[hybrid DFT (HSE06)] germanium-I, substitutional molybdenum (Mo_Ge), 1 in 54: net spin moment of the cell = 2 μB, largest spin moment on one atom = 1.517 μB
[DFT (r2SCAN)] InRh2Ta2, film with its surfaces parallel to the (001) planes, about 8 Å thick (on the ordered crystal's own axes), with Nb for the outermost Ta: density of states within about 0.2 eV of the Fermi level = 1.005 states/eV per atom
[PET-OMAD-S (machine-learned potential)] Ti2WSi2 in P4/mbm: shear modulus (Hill average) = 116.4 GPa, Young's modulus (Hill average) = 287.4 GPa, elastic constant C11 = 353.1 GPa, elastic constant C12 = 135.9 GPa, elastic constant C13 = 106.3 GPa, elastic constant C33 = 250.2 GPa
[LAK] MgS2 in Pa-3, (001)-oriented surface, 9.1 Å film (remark: doubtful: it includes the strain energy of another functional's geometry): surface energy = 0.48 J/m²
[hybrid DFT (HSE06)] Sn2Pb2TeSe3 in Cm (remark: doubtful: it includes the strain energy of another functional's geometry): formation energy = -0.44 eV per atom
[DFT (r2SCAN)] Mn2CrC in Cmcm, (110)-oriented surface, 10.1 Å film (remark: doubtful): surface energy = 2.08 J/m²
[DFT (r2SCAN)] Ni4PdV in F-43m, cobalt on the palladium site (Co_Pd), 1 in 4 (remark: doubtful: a missing or small moment may come from starting with too little spin, or none): substitution energy = 0.50 eV
[DFT (r2SCAN)] Pb2STe in C2/m, (001)-oriented surface, 7.2 Å film: ionization energy = 4.09 eV